Computed values

Within PBE, tetragonal InN2Y in P4/nmm (under biaxial strain of +1.5% in the (001) plane, other dimensions fixed) is found to have a strain-induced change in total energy of 6.189 meV atom⁻¹ and a mean in-plane normal stress in the tension-positive convention of 4.550 GPa.
Within PBEsol, bcc elemental iron (Fmmm input geometry) is found to have a total magnetic moment per atom of 2.1 μB/atom. Experiment gives it a saturation moment per atom of 2.2 μB (bcc, 0 K).